r²SCAN+rVV10 gives the point defect Mnᵢ in InP (indium phosphide) a Bader charge of the Mn atom (defect charge +2) of 0.98 e and a Bader charge of the Mn atom (defect charge +1) of 0.77 e.
DFT (r2SCAN) gives the point defect Mn_Al in AlN (aluminum nitride) a Bader charge of the Mn atom (defect charge +2) of 1.70 e, a Bader charge of the Mn atom (defect charge +1) of 1.63 e, a Bader charge of the Mn atom (defect charge 0) of 1.50 e and a Bader charge of the Mn atom (defect charge -1) of 1.28 e.
r²SCAN+rVV10 predicts that a top Mn atom (originally bonded to 5 Cl) carrying 1 hfac (the surface has 1 Cl fewer) on (101̄4)-oriented MnCl₂ surface (1.58 nm² cell) has a Bader charge of the Mn atom of 1.49 e, a total Bader charge of the ligands of -0.84 e, an outward displacement of the Mn atom of 0.38 Å, a length of the Mn atom's shortest bond to the surface of 2.47 Å and a number of the Mn atom's remaining bonds to the surface of 4.
DFT (r2SCAN) gives Mn on Ge's site in diamond-cubic Ge (space group Fd-3m) a Bader charge of the Mn atom (defect charge 0) of 0.62 e and a Bader charge of the Mn atom (defect charge -1) of 0.64 e.
DFT (r2SCAN) predicts that the point defect Mnᵢ in sinoite (disilicon dinitride oxide) has a Bader charge of the Mn atom (defect charge +2) of 1.48 e, a Bader charge of the Mn atom (defect charge +1) of 0.92 e, a Bader charge of the Mn atom (defect charge -1) of 0.67 e and a Bader charge of the Mn atom (defect charge -2) of -0.12 e.
r²SCAN+rVV10 gives the point defect Mnᵢ in 2H-molybdenum disulfide a Bader charge of the Mn atom (defect charge +2) of 1.33 e, a Bader charge of the Mn atom (defect charge +1) of 1.22 e and a Bader charge of the Mn atom (defect charge -2) of 0.82 e.
hybrid DFT (HSE06) gives Mn interstitial impurity inside a free-standing trigonal-prismatic (2H) WS₂ monolayer (remark: the same atoms are lower as another defect; such sites, shapes and spins missed their lab check) a Bader charge of the Mn atom (charge -1) of 0.91 e, a distance from the Mn atom to its nearest neighbour, W (charge -2) of 2.16 Å and a Bader charge of the Mn atom (charge -2) of 0.74 e.
DFT (r2SCAN) predicts that the point defect Mn_Al in α-alumina (space group R3̄c) has a Bader charge of the Mn atom (defect charge +1) of 2.01 e, a Bader charge of the Mn atom (defect charge 0) of 1.82 e and a Bader charge of the Mn atom (defect charge -1) of 1.48 e.